Simulation summary

1. OH-terminated α-cristobalite SiO₂(101) with 4.9 single Si-OH groups per nm², band of the antisymmetric C-H stretch of CH3 bonded to N (the higher in wavenumber of 2 such; 5 modes per cell) at the reacting site after the step O-H* + HfCp(NMe2)3 → O-Hf(NMe2)3* + CpH, 1.6 nm² cell: r²SCAN+rVV10 (remark: the product may have lower forms) mean length of the stretching bonds 1.094 Å, Cartesian force constant between the bond's two atoms (along the bond) 29.4 eV/Å²